Calculated properties

At the PET-OMat-S (machine-learned potential) level, Ni2B in Fm-3m shows an isotropic shear modulus μ (Hill approximation) of 66.20 GPa, an isotropic Young's modulus in the Voigt–Reuss–Hill (VRH) scheme of 180.9 GPa, a C11 of 479.7 GPa, a C12 of 97.72 GPa, a C44 of 26.35 GPa and a ν_VRH of 0.366.
At the PET-OMat-S (machine-learned potential) level, monoclinic Ba2Ge6Te7Se in No. 8 shows an isotropic shear modulus μ (Hill approximation) of 9.83 GPa, an isotropic Young's modulus in the Voigt–Reuss–Hill (VRH) scheme of 25.56 GPa, an ω_max(Γ) of the simulation cell of 181.2 cm-1, a ν_VRH of 0.300, a longitudinal sound velocity v_l (polycrystalline) of 2.535 km s⁻¹ and a transverse elastic wave velocity in the polycrystal of 1.355 km s⁻¹.
At the PET-MAD-S 1.6 (machine-learned potential) level, triclinic KRbCl4 in No. 2 shows an isotropic shear modulus μ (Hill approximation) of 5.11 GPa, an isotropic Young's modulus in the Voigt–Reuss–Hill (VRH) scheme of 13.54 GPa, an ω_max(Γ) of the simulation cell of 394.2 cm-1, a mixing energy relative to KCl2 and RbCl2 in the C2/m structure of 5.455 meV per atom, a ν_VRH of 0.326 and a longitudinal sound velocity v_l (polycrystalline) of 3.025 km s⁻¹.
At the SevenNet-0 (machine-learned potential) level, CaLaSe2 in P4/mmm shows an isotropic shear modulus μ (Hill approximation) of 21.48 GPa, an isotropic Young's modulus in the Voigt–Reuss–Hill (VRH) scheme of 57.13 GPa, a C11 of 84.50 GPa, a C12 of 59.58 GPa, a C13 of 24.92 GPa and a C33 of 116.0 GPa.
According to PET-OMat-S (machine-learned potential), LaMoO4 in C2/c has an isotropic shear modulus μ (Hill approximation) of 52.99 GPa, an isotropic Young's modulus in the Voigt–Reuss–Hill (VRH) scheme of 138.9 GPa, a ν_VRH of 0.310, a longitudinal sound velocity v_l (polycrystalline) of 5.702 km s⁻¹, a transverse elastic wave velocity in the polycrystal of 2.991 km s⁻¹ and an elastic Debye temperature θ_D of 413.6 K.
At the MACE-MPA-0 (machine-learned potential) level, InFeTa2O8 in Cm shows an isotropic shear modulus μ (Hill approximation) of 49.64 GPa, an isotropic Young's modulus in the Voigt–Reuss–Hill (VRH) scheme of 134.8 GPa, an ω_max(Γ) of the simulation cell of 879.0 cm-1, a mixing energy relative to InTaO4 and FeTaO4 in the C2/m structure of 17.35 meV per atom, a ν_VRH of 0.358 and a longitudinal sound velocity v_l (polycrystalline) of 5.870 km s⁻¹.
At the MACE-MPA-0 (machine-learned potential) level, hexagonal AlTa2HfC2 in No. 194 shows an isotropic shear modulus μ (Hill approximation) of 141.5 GPa, an isotropic Young's modulus in the Voigt–Reuss–Hill (VRH) scheme of 351.6 GPa, a C11 of 420.4 GPa, a C12 of 138.5 GPa, a C13 of 137.7 GPa and a C33 of 382.7 GPa.
At the PET-MAD-S 1.6 (machine-learned potential) level, rhombohedral SnZn3Ca4 in No. 166 shows an isotropic shear modulus μ (Hill approximation) of 23.14 GPa, an isotropic Young's modulus in the Voigt–Reuss–Hill (VRH) scheme of 56.93 GPa, a C11 of 74.76 GPa, a C12 of 21.01 GPa, a C13 of 14.52 GPa and a C33 of 67.51 GPa.
At the PET-OMAD-S (machine-learned potential) level, tetragonal Zn4SiGeSe8 in No. 82 shows an isotropic shear modulus μ (Hill approximation) of 19.83 GPa, an isotropic Young's modulus in the Voigt–Reuss–Hill (VRH) scheme of 52.47 GPa, an ω_max(Γ) of the simulation cell of 422.9 cm-1, a mixing energy relative to Zn2SiSe4 and Zn2GeSe4 in the I-42d structure of 0.848 meV per atom and a ν_VRH of 0.323.
At the SevenNet-l3i5 (machine-learned potential) level, orthorhombic PbSn3Fe2 in No. 42 shows an isotropic shear modulus μ (Hill approximation) of 18.62 GPa, an isotropic Young's modulus in the Voigt–Reuss–Hill (VRH) scheme of 51.53 GPa, an ω_max(Γ) of the simulation cell of 159.9 cm-1, a mixing energy relative to FeSn2 and FePb2 in the I4/mcm structure of 24.33 meV per atom, a ν_VRH of 0.384 and a longitudinal sound velocity v_l (polycrystalline) of 3.262 km s⁻¹.
At the PET-OMat-S (machine-learned potential) level, Sc3Ir2Co in Cmmm shows an isotropic shear modulus μ (Hill approximation) of 70.24 GPa, an isotropic Young's modulus in the Voigt–Reuss–Hill (VRH) scheme of 181.5 GPa, a ν_VRH of 0.292, a longitudinal sound velocity v_l (polycrystalline) of 4.946 km s⁻¹, a transverse elastic wave velocity in the polycrystal of 2.680 km s⁻¹ and an elastic Debye temperature θ_D of 350.7 K.
According to MACE-MPA-0 (machine-learned potential), trigonal GaIn2PSb2 in No. 156 has an isotropic shear modulus μ (Hill approximation) of 21.95 GPa, an isotropic Young's modulus in the Voigt–Reuss–Hill (VRH) scheme of 57.36 GPa, a C11 of 85.09 GPa, a C12 of 34.81 GPa, a C13 of 28.60 GPa and a C33 of 90.08 GPa.
According to MACE-MPA-0 (machine-learned potential), Ru2PtGa3 in Cmmm has an isotropic shear modulus μ (Hill approximation) of 75.91 GPa, an isotropic Young's modulus in the Voigt–Reuss–Hill (VRH) scheme of 202.9 GPa, a ν_VRH of 0.337, a longitudinal sound velocity v_l (polycrystalline) of 5.102 km s⁻¹, a transverse elastic wave velocity in the polycrystal of 2.533 km s⁻¹ and an elastic Debye temperature θ_D of 349.6 K.
At the PET-MAD-S 1.6 (machine-learned potential) level, tetragonal In5PdZr in No. 123 shows an isotropic shear modulus μ (Hill approximation) of 20.72 GPa, an isotropic Young's modulus in the Voigt–Reuss–Hill (VRH) scheme of 56.56 GPa, a C11 of 103.8 GPa, a C12 of 42.06 GPa, a C13 of 60.88 GPa and a C33 of 92.11 GPa.
At the PET-OMat-S+D3(BJ) (machine-learned potential) level, monoclinic BeMg5S3Te3 in No. 8 shows an isotropic shear modulus μ (Hill approximation) of 15.87 GPa, an isotropic Young's modulus in the Voigt–Reuss–Hill (VRH) scheme of 42.73 GPa, an ω_max(Γ) of the simulation cell of 557.4 cm-1, a ν_VRH of 0.346, a longitudinal sound velocity v_l (polycrystalline) of 4.476 km s⁻¹ and a transverse elastic wave velocity in the polycrystal of 2.170 km s⁻¹.
According to MACE-MPA-0 (machine-learned potential), ZrTiNb2Mn8 in P3m1 has an isotropic shear modulus μ (Hill approximation) of 48.44 GPa, an isotropic Young's modulus in the Voigt–Reuss–Hill (VRH) scheme of 133.0 GPa, an ω_max(Γ) of the simulation cell of 283.4 cm-1, a mixing energy relative to ZrNbMn4 and TiNbMn4 in the P-3m1 structure of 5.159 meV per atom, a ν_VRH of 0.373 and a longitudinal sound velocity v_l (polycrystalline) of 5.495 km s⁻¹.
According to SevenNet-l3i5 (machine-learned potential), rhombohedral CoLa2Si in No. 160 (remark: doubtful: it relaxed to a cell whose proportions differ from the given one's by over 8%) has an isotropic shear modulus μ (Hill approximation) of 3.69 GPa, an isotropic Young's modulus in the Voigt–Reuss–Hill (VRH) scheme of 10.78 GPa, a C11 of 61.43 GPa, a C12 of 57.18 GPa, a C13 of 32.54 GPa and a C33 of 46.06 GPa.
At the PET-OMat-S+D3(BJ) (machine-learned potential) level, orthorhombic IrAsTe in No. 31 shows an isotropic shear modulus μ (Hill approximation) of 71.54 GPa, an isotropic Young's modulus in the Voigt–Reuss–Hill (VRH) scheme of 184.2 GPa, a ν_VRH of 0.288, a longitudinal sound velocity v_l (polycrystalline) of 4.738 km s⁻¹, a transverse elastic wave velocity in the polycrystal of 2.587 km s⁻¹ and an elastic Debye temperature θ_D of 314.1 K.
At the PBEsol level, tetragonal SbGaO2Se in No. 99 shows an isotropic shear modulus μ (Hill approximation) of 22.19 GPa, an isotropic Young's modulus in the Voigt–Reuss–Hill (VRH) scheme of 62.17 GPa, a C11 of 172.2 GPa, a C12 of 114.6 GPa, a C13 of 61.85 GPa and a C33 of 141.3 GPa.
According to SevenNet-0 (machine-learned potential), rhombohedral HfMg2GeO6 in No. 146 has an isotropic shear modulus μ (Hill approximation) of 72.61 GPa, an isotropic Young's modulus in the Voigt–Reuss–Hill (VRH) scheme of 187.0 GPa, an ω_max(Γ) of the simulation cell of 667.6 cm-1, a mixing energy relative to MgGeO3 and MgHfO3 in the R-3 structure of 25.50 meV per atom, a ν_VRH of 0.287 and a longitudinal sound velocity v_l (polycrystalline) of 6.357 km s⁻¹.
At the PET-MAD-S 1.6+D3(BJ) (machine-learned potential) level, monoclinic InAlSe5 in No. 9 shows an isotropic shear modulus μ (Hill approximation) of 9.87 GPa, an isotropic Young's modulus in the Voigt–Reuss–Hill (VRH) scheme of 25.20 GPa, an ω_max(Γ) of the simulation cell of 415.1 cm-1, a mixing energy relative to In2Se5 and Al2Se5 in the Cc structure of 10.30 meV per atom, a ν_VRH of 0.276 and a longitudinal sound velocity v_l (polycrystalline) of 2.574 km s⁻¹.
According to PBEsol, tetragonal Al2MgGeN4 in No. 121 has an isotropic shear modulus μ (Hill approximation) of 98.64 GPa, an isotropic Young's modulus in the Voigt–Reuss–Hill (VRH) scheme of 250.1 GPa, a C11 of 262.6 GPa, a C12 of 129.5 GPa and a C13 of 149.9 GPa.
At the MACE-MPA-0 (machine-learned potential) level, cubic IrVNbTi in No. 216 shows an isotropic shear modulus μ (Hill approximation) of 58.16 GPa, an isotropic Young's modulus in the Voigt–Reuss–Hill (VRH) scheme of 161.6 GPa, a C11 of 373.9 GPa, a C12 of 176.8 GPa, a C44 of 40.26 GPa and a ν_VRH of 0.389.
At the GFN1-xTB (tight binding) level, orthorhombic Al3Ga3P2As4 in No. 25 shows an isotropic shear modulus μ (Hill approximation) of 32.13 GPa, an isotropic Young's modulus in the Voigt–Reuss–Hill (VRH) scheme of 82.63 GPa, a ν_VRH of 0.286 and an empirical Vickers hardness estimate of 4.851 GPa.
At the PET-MAD-S 1.6 (machine-learned potential) level, monoclinic GaAl5NP3As2 in No. 6 shows an isotropic shear modulus μ (Hill approximation) of 50.36 GPa, an isotropic Young's modulus in the Voigt–Reuss–Hill (VRH) scheme of 125.8 GPa, an ω_max(Γ) of the simulation cell of 558.2 cm-1, a mixing energy relative to Ga6NP3As2 and Al6NP3As2 in the Pm structure of 15.97 meV per atom, a ν_VRH of 0.249 and an empirical Vickers hardness estimate of 7.604 GPa.
According to PET-MAD-S 1.6 (machine-learned potential), orthorhombic ZrScGe4 in No. 38 has an isotropic shear modulus μ (Hill approximation) of 66.35 GPa, an isotropic Young's modulus in the Voigt–Reuss–Hill (VRH) scheme of 160.6 GPa, a ν_VRH of 0.210, a longitudinal sound velocity v_l (polycrystalline) of 5.304 km s⁻¹, a transverse elastic wave velocity in the polycrystal of 3.212 km s⁻¹ and an elastic Debye temperature θ_D of 400.6 K.
At the MACE-MPA-0 (machine-learned potential) level, orthorhombic Li3Co2Ti2Hf in No. 40 shows an isotropic shear modulus μ (Hill approximation) of 18.07 GPa, an isotropic Young's modulus in the Voigt–Reuss–Hill (VRH) scheme of 49.72 GPa, an ω_max(Γ) of the simulation cell of 412.5 cm-1, a mixing energy relative to Hf3Co2Li3 and Ti3Co2Li3 in the P-62m structure of 3.744 meV per atom, a ν_VRH of 0.376 and a longitudinal sound velocity v_l (polycrystalline) of 4.077 km s⁻¹.
At the r2SCAN level, trigonal Mn6CN2 in No. 162 (remark: doubtful) shows an isotropic shear modulus μ (Hill approximation) of 103.2 GPa, an isotropic Young's modulus in the Voigt–Reuss–Hill (VRH) scheme of 259.2 GPa, a C11 of 298.7 GPa, a C12 of 117.3 GPa, a C13 of 103.4 GPa and a C33 of 343.2 GPa.
According to PET-OMat-S (machine-learned potential), monoclinic Zn3AuNi in No. 11 has an isotropic shear modulus μ (Hill approximation) of 28.70 GPa, an isotropic Young's modulus in the Voigt–Reuss–Hill (VRH) scheme of 79.34 GPa, a ν_VRH of 0.382, a longitudinal sound velocity v_l (polycrystalline) of 3.787 km s⁻¹, a transverse elastic wave velocity in the polycrystal of 1.654 km s⁻¹ and an elastic Debye temperature θ_D of 229.1 K.
At the PET-MAD-S 1.6 (machine-learned potential) level, tetragonal AuIr3Y4 in No. 123 shows an isotropic shear modulus μ (Hill approximation) of 36.74 GPa, an isotropic Young's modulus in the Voigt–Reuss–Hill (VRH) scheme of 99.15 GPa, a C11 of 139.9 GPa, a C12 of 103.9 GPa, a C13 of 85.62 GPa and a C33 of 157.1 GPa.
At the PET-MAD-S 1.6 (machine-learned potential) level, monoclinic K4RbCsBr6 in No. 12 shows an isotropic shear modulus μ (Hill approximation) of 7.97 GPa, an isotropic Young's modulus in the Voigt–Reuss–Hill (VRH) scheme of 19.97 GPa, an ω_max(Γ) of the simulation cell of 145.7 cm-1, a mixing energy relative to CsK2Br3 and RbK2Br3 in the P-3m1 structure of 1.605 meV per atom, a ν_VRH of 0.253 and a longitudinal sound velocity v_l (polycrystalline) of 2.819 km s⁻¹.
According to PET-OMat-S (machine-learned potential), monoclinic Al5P4Sb in No. 8 has an isotropic shear modulus μ (Hill approximation) of 40.77 GPa, an isotropic Young's modulus in the Voigt–Reuss–Hill (VRH) scheme of 103.1 GPa, a ν_VRH of 0.265, an empirical Vickers hardness estimate of 6.156 GPa, a longitudinal sound velocity v_l (polycrystalline) of 6.728 km s⁻¹ and a transverse elastic wave velocity in the polycrystal of 3.804 km s⁻¹.